PET-OMAD-S (machine-learned potential) run on tetragonal MoPd9Ag2 (No. 123), Cd dopant on an Ag site, substituted fraction x = 1/4 finished: substitution energy E_sub = -1.01 eV
DFT-PBEsol run on orthorhombic La5Ge2Te (No. 69), neutral vacant Ge site (site 1 of 2), supercell of 32 atoms finished: DOS within ~0.4 eV of E_F = 1.204 states/eV per atom
DFT-r2SCAN run on TaZn8 (I4/mmm), (100) surface, 12.3 Å film finished: mean nearest-neighbour (NN) spacing = 2.577 Å, vertical distance between the film's topmost and bottommost nuclei = 10.96 Å, shortest interatomic distance = 2.529 Å
r2SCAN+rVV10 run on scheelite-type BaMoO4 (I41/a), Pb substituting for Mo, 1 in 4 (remark: doubtful: it includes the strain energy of another functional's geometry) finished: substitution energy E_sub = 10.09 eV
DFT-HSE06 run on tetragonal Heusler FeRh2Sn (100), 4.1-Å-thick slab finished: calculated band gap = 0.00 eV
DFT-r2SCAN run on orthorhombic NbMoSi (001) (No. 62), 16.1-Å-thick slab finished: mean nearest-neighbour (NN) spacing = 2.529 Å, vertical distance between the film's topmost and bottommost nuclei = 14.45 Å, shortest interatomic distance = 2.461 Å
DFT-PBEsol run on monoclinic La5Ir2Zn5 (100) (No. 12), 17.2-Å-thick slab finished: vacuum work function = 2.71 eV
DFT-HSE06 run on trigonal La3As2S (11-20) (No. 164), 12.8-Å-thick slab finished: calculated band gap = 0.00 eV
DFT-PBEsol run on trigonal Hf4Cr2CN5 (No. 164) finished: cell length a = 3.147 Å, cell length c = 14.81 Å
PET-MAD-S 1.6 (machine-learned potential) run on cubic TaPtCuZn (110) (No. 216), 8.7-Å-thick slab finished: surface energy = 1.91 J/m^2
DFT-PBEsol run on ZrAg4 (I4/m), (110) surface, 13.9 Å film finished: DOS within ~0.2 eV of E_F = 0.415 states/eV per atom
DFT-HSE06 run on Zr5Ge3N (P63/mcm) finished: single-crystal elastic constant C33 = 290.7 GPa, single-crystal elastic constant C44 = 95.74 GPa, Hill-averaged Poisson ratio = 0.222
N12 run on YScCu (I4mm), neutral Y-on-Sc antisite, 27-atom cell, from the pure elements (remark: doubtful: it includes the strain energy of another functional's geometry) finished: E_f = -0.03 eV
DFT-r2SCAN run on YbCuSb2, (100) film, about 13 Å thick, with Lu for the outermost Yb finished: DOS within ~0.2 eV of E_F = 0.703 states/eV per atom
DFT-PBEsol run on orthorhombic Co2PtNi4 (100) (No. 44), 3.8-Å-thick slab finished: mean nearest-neighbour (NN) spacing = 2.357 Å, vertical distance between the film's topmost and bottommost nuclei = 2.655 Å, shortest interatomic distance = 2.231 Å
DD-RSH-CAM run on trigonal CsRbCd2P2 (No. 164) finished: calculated largest spacing between adjacent energy levels near the Fermi level = 1.046 eV, calculated energy gap between occupied and unoccupied states = 1.046 eV
DFT-r2SCAN run on monoclinic RuAlO4 (No. 14), S dopant on an O site (next to 2 Al and 1 Ru), substituted fraction x = 1/24 (remark: doubtful) finished: cell length a = 5.421 Å, cell parameter along the b axis = 4.532 Å, cell length c = 5.426 Å, mean dopant–neighbour distance over the 3 closest atoms = 2.190 Å, change in cell volume per atom = 2.643 %
DFT (LDA) run on CaPtH4, (001)-oriented slab, thickness ≈ 10 Å, indices referred to the ordered cell, Cl substituted for the outermost H finished: DOS within ~0.2 eV of E_F = 0.236 states/eV per atom
DFT-r2SCAN run on MnCo2Ni12 (C2/m) finished: mean Co–neighbor distance (12 nearest neighbors) = 2.483 Å, mean Mn–neighbor distance (12 nearest neighbors) = 2.487 Å
DFT-PBEsol run on monoclinic Mo2PtPd6 (100) (No. 12), 11.0-Å-thick slab finished: vacuum work function = 4.60 eV
rVV10 run on NiAs-type AlAs, Ge dopant on an As site, substituted fraction x = 1/36 finished: DOS within ~0.4 eV of E_F = 0.259 states/eV per atom
PET-MAD-S 1.6 (machine-learned potential) run on tetragonal Sr2Ca (110) (No. 139), 8.7-Å-thick slab finished: surface energy = 0.42 J/m^2
DSH run on In4AlSb5 (I-4), Ti substituting for Al, 1 in 4 (remark: doubtful: the run may have ended in a false, metastable or unconverged electronic or spin state) finished: calculated largest spacing between adjacent energy levels near the Fermi level = 0.789 eV, calculated energy gap between occupied and unoccupied states = 0.225 eV, largest local spin magnetic moment μ_spin = 0.669 μ_B
DFT-PBEsol run on RhTaO4 (P2/c), (001) surface, 10.2 Å film (remark: doubtful: the gap is so narrow that the bands may be crossed or inverted) finished: calculated band gap = 0.10 eV
DFT-r2SCAN run on trigonal HfTi2SiC4 (No. 156) finished: atomic volume = 13.0 Å³/atom
DFT-r2SCAN run on monoclinic Au8In3 (No. 12), neutral H interstitial, supercell of 33 atoms, under indium-rich conditions finished: E_f = 0.91 eV
r2SCAN+SOC run on monoclinic CaGa4 (010) (No. 12), 9.1-Å-thick slab finished: DOS within ~0.2 eV of E_F = 0.341 states/eV per atom
BLYP run on hexagonal Nb3Te4 (No. 176), Au dopant on a Nb site, substituted fraction x = 1/12 finished: DOS within ~0.4 eV of E_F = 0.468 states/eV per atom
mBEEF run on double perovskite MgLa2GeO6, Fe dopant on a Mg site, substituted fraction x = 1/4 finished: calculated energy gap between occupied and unoccupied states = 1.042 eV
DFT-PBEsol run on orthorhombic Fe2Co3Ir7 (No. 65) finished: bulk elastic modulus = 284 GPa
DFT-r2SCAN run on tetragonal HfIrGa5 (No. 123), neutral Ga on the Ir site, relative to the pure elements, supercell of 28 atoms finished: E_f = 3.04 eV
DFT-HSE06 run on tetragonal Pd2CuSn (No. 123), neutral Sn on the Pd site, relative to the pure elements, supercell of 32 atoms (remark: doubtful: it includes the strain energy of another functional's geometry) finished: E_f = 2.06 eV